First-principles data

With r²SCAN ΔSCF, we obtain for a Zn atom (neighbours O at 1.83, 1.90 and 1.92 Å; nearest metal Zn at 2.84 Å; 2.75 Å from the defect) at an O vacancy (charge +2; the missing O was bonded to 2 In and 2 Zn; nearest metals Zn at 1.8 Å, In at 2.3 Å, In at 2.3 Å, Zn at 2.8 Å and Ga at 3.3 Å) in amorphous oxide with a metal composition of In:Ga:Zn = 1:1:2 (remark: not checked against measurements; a learned potential made the glass; without the cell's charged background, about 0.2 eV higher per unit of positive charge) a ΔBE(Zn 2p) relative to the Zn mean in the defect-free film of 0.75 eV.
Calculations on a Zn atom (with a share of the trapped electrons; neighbours O at 1.94, 1.95 and 2.01 Å; nearest metal In at 2.56 Å; 3.58 Å from the defect) at interstitial H (charge -1; as a hydroxyl; nearest metals Zn at 2.3 Å, Zn at 2.4 Å, Ga at 2.6 Å, Zn at 2.6 Å and In at 3.0 Å) in amorphous oxide with a metal composition of In:Ga:Zn = 1:3:6 with HSE06 ΔSCF on r²SCAN geometries (remark: not checked against measurements; a learned potential made the glass; metals trap two of the electrons, and in HSE06 such forms are almost never as stable as charge +1; includes a lasting rearrangement of the glass; without the cell's charged background, about 0.2 eV higher per unit of positive charge) yield a ΔBE(Zn 2p) relative to the Zn mean in the defect-free film of -0.37 eV.
Calculations on a Zn atom (neighbours O at 1.99, 2.00 and 2.02 Å; H at 1.55 Å; nearest metal Zn at 2.93 Å; 1.55 Å from the defect) at interstitial H (charge -1; as H on metal; nearest metals Zn at 1.5 Å, Zn at 1.8 Å, Zn at 2.1 Å, Zn at 2.7 Å and Zn at 3.1 Å) in amorphous In-Zn oxide (In:Zn = 1:3) with r²SCAN ΔSCF (remark: not checked against measurements; a learned potential made the glass; usually not the lowest form at this charge; without the cell's charged background, about 0.2 eV higher per unit of positive charge) yield a ΔBE(Zn 2p) relative to the Zn mean in the defect-free film of -0.06 eV.
With HSE06 ΔSCF on r²SCAN geometries, we obtain for a Zn atom (neighbours O at 1.86, 1.94, 2.19 and 2.26 Å; nearest metal Zn at 2.84 Å; 2.59 Å from the defect) at interstitial H (charge +1; as a hydroxyl; nearest metals Zn at 2.5 Å, Ga at 2.5 Å, Zn at 2.5 Å, Zn at 2.6 Å and Zn at 2.7 Å) in a-Ga-Zn-O (cation ratio Ga:Zn = 1:5) (remark: not checked against measurements; a learned potential made the glass; without the cell's charged background, about 0.2 eV higher per unit of positive charge) a ΔBE(Zn 2p) relative to the Zn mean in the defect-free film of 0.77 eV.
With HSE06 ΔSCF on r²SCAN geometries, we obtain for Sn replacing Zn in zinc-blende ZnSe (charge +2, atom: Zn with 4 Se at 2.42 to 2.55 Å, 4.1 Å from the defect) (remark: such values missed their lab check, which had only other elements) a binding-energy shift of the Zn 2p photoemission peak from its position in the defect-free material of 0.76 eV.
Calculations on a Zn atom (bonded to 4 O at 1.84 to 2.14 Å; 3.5 Å from the defect's centre; 1.6 Å into the amorphous InGaZnO4 from the interface) at an O vacancy with added H (charge +1; 0.1 Å into the amorphous SiO2 from the interface) in a stack of a-SiO₂/a-InGaZnO₄ stack (model 2) with r²SCAN ΔSCF on HSE06 geometries (remark: atoms' shifts narrowly missed their lab check; one small model of the interface; includes a wider rearrangement of the stack) yield a Zn 2p BE shift vs. the same atom without the defect of 0.46 eV.
With r²SCAN ΔSCF, we obtain for a Zn atom (neighbours O at 1.93, 1.95 and 1.96 Å; H at 1.73 Å; nearest metal Zn at 3.00 Å; 1.73 Å from the defect) at an O vacancy holding one H (charge -1; as H on metal; the missing O was bonded to 2 In and 2 Zn; nearest metals Zn at 2.0 Å, In at 2.0 Å, Zn at 2.2 Å, In at 2.4 Å and Zn at 3.1 Å) in amorphous oxide with a metal composition of In:Ga:Zn = 5:1:6 (remark: not checked against measurements; a learned potential made the glass; it may ionize in a larger cell; metals trap two of the electrons, and in HSE06 such forms are almost never as stable as charge +1; without the cell's charged background, about 0.2 eV higher per unit of positive charge) a ΔBE(Zn 2p) relative to the Zn mean in the defect-free film of 0.06 eV.
With HSE06 ΔSCF on r²SCAN geometries, we obtain for a Zn atom (neighbours O at 1.92, 1.94 and 1.95 Å; H at 1.71 Å; nearest metal Zn at 2.92 Å; 1.71 Å from the defect) at interstitial H (charge -1; as H on metal; nearest metals Zn at 1.7 Å, Zn at 1.7 Å, Zn at 1.7 Å, Zn at 3.3 Å and Zn at 3.4 Å) in amorphous In-Zn oxide (In:Zn = 1:5) (remark: not checked against measurements; a learned potential made the glass; usually not the lowest form at this charge; without the cell's charged background, about 0.2 eV higher per unit of positive charge) a ΔBE(Zn 2p) relative to the Zn mean in the defect-free film of -0.30 eV.